Task: estimate the PBEsol ΔSCF on r2SCAN+rVV10 geometries result for a surface Al atom (bonded to 3 N, and to N of the adsorbate; 0.1 Å above the adsorbate-free surface's top heavy atom; Al-N 1.81 to 1.93 Å, Al-adsorbate N 1.93 Å) beside reacted Sn(NMe2)4 (split into C4H12N2Sn (on Al and N), C2H6N (on Al and N) and C2H6N (on Al)) on pristine AlN (10-10) facet (surface coverage 0.59 nm⁻²) (remark: its lab check passed, but had no case like this; its calibration, in a metal, may not carry over; other products may be lower).
Answer: Al 2p3/2 core-level binding energy (CLBE, from the surface's pre-adsorption vacuum level, aligned to one measured peak) 77.22 eV

Q: What does r2SCAN ΔSCF on r2SCAN+rVV10 geometries give for an Al atom (bonded to 3 N, and to O of the surface) of intact adsorbed Al(NMe2)3 on hydroxylated monoclinic HfO2(-111), with 2.3 terminal OH and 2.3 bridging OH per nm² (coverage 0.76 per nm²) (remark: its lab check passed, but had no case like this; its calibration, in a metal, may not carry over)?
A: The Al 2p3/2 core-level binding energy (CLBE, from the surface's pre-adsorption vacuum level, aligned to one measured peak) is 78.33 eV.

Task: estimate the RPBE ΔSCF on r2SCAN+rVV10 geometries result for an Al atom (bonded to 3 Ru of the surface) of the adsorbed product of the step AlMe2* → AlMe* + Me* (earlier: AlMe3 monomer dissociates at its bond to Me) on bare (0001)-oriented ruthenium surface (surface coverage 0.99 nm⁻²) (remark: its lab check passed, but had no case like this; one Me had left the Al atom beforehand, which the equation doesn't show; its calibration, in a metal, may not carry over; the product may have lower forms).
Answer: Al 2p3/2 BE (vs. E_F, one-point calibration to experiment) 72.03 eV

Task: estimate the r2SCAN ΔSCF on r2SCAN+rVV10 geometries result for an Al atom (bonded to 2 C and Cl, and to 2 O of the surface) of intact adsorbed AlMe2Cl on hydroxylated monoclinic ZrO2(-111) surface (4.5 bridging OH/nm²) (surface coverage 0.75 nm⁻²) (remark: its lab check passed, but had no case like this; partly dissociated, with a bond stretched by over 18%; its calibration, in a metal, may not carry over; a bond of the surface opens).
Answer: Al 2p3/2 core-level binding energy (CLBE, from the surface's pre-adsorption vacuum level, aligned to one measured peak) 77.74 eV